Computed values

We ran r2SCAN meta-GGA on Zn at the [1-10] Σ19 (331) symmetric tilt GB in fcc Cu (Cu-site substitution, solute areal density 0.9 nm⁻²) and found that its minimum Zn-Cu distance is 2.54 Å, its Bader partial charge on the Zn solute is 0.27 e and its expansion normal to the boundary relative to the clean boundary is 0.01 Å.